First-principles data

When a Zn atom (bonded to 5 O at 1.95 to 2.16 Å) in In-Zn-O in the amorphous phase (In:Zn at. ratio 1:1) (defect-free, melt-quenched sample 3) is calculated with LAK on r²SCAN geometries (remark: such values missed their lab check; a learned potential made the glass), the quadrupole coupling C_Q of ⁶⁷Zn is 12.7 MHz.

We ran DFT (r2SCAN) on a Zn atom (bonded to 4 O and 1 H; to 4 O without the defect; 1.94 Å from the defect) at an O vacancy holding one H (charge -1; as H on metal; the missing O was bonded to 1 In, 1 Ga and 2 Zn; nearest metals Zn at 1.6 Å, Zn at 1.9 Å, Ga at 2.2 Å, In at 2.6 Å and Ga at 3.0 Å) in amorphous InGaZnO4 (cooled at 3 K/ps) (remark: such values missed their lab check; a learned potential made the glass; metals trap two of the electrons, and in HSE06 such forms are almost never as stable as charge +1) and found that its quadrupole coupling C_Q of ⁶⁷Zn is 22.9 MHz and its field-gradient asymmetry η is 0.66.

We ran DFT (r2SCAN) on a Zn atom (bonded to 4 O at 1.94 to 2.03 Å) (the higher in coupling of 2 such) in In-Zn-O in the amorphous phase (In:Zn at. ratio 1:3) (defect-free, melt-quenched sample 1) (remark: such values missed their lab check; a learned potential made the glass) and found that its quadrupole coupling C_Q of ⁶⁷Zn is 20.2 MHz and its field-gradient asymmetry η is 0.69.

We ran LAK on r²SCAN geometries on a Zn atom (bonded to 5 O at 1.96 to 2.35 Å) in amorphous oxide with a metal composition of In:Ga:Zn = 1:3:6 (defect-free, melt-quenched sample 3) (remark: such values missed their lab check; a learned potential made the glass) and found that its quadrupole coupling C_Q of ⁶⁷Zn is 35.1 MHz.